Q: What does r²SCAN give for K2HfIrO6 [Fm-3m]?
A: The absolute value of the spin moment μ_S at the Ir site (SOC included) is 0.91 Bohr magnetons and the absolute value of the spin moment μ_S at the O site (SOC included) is 0.14 Bohr magnetons.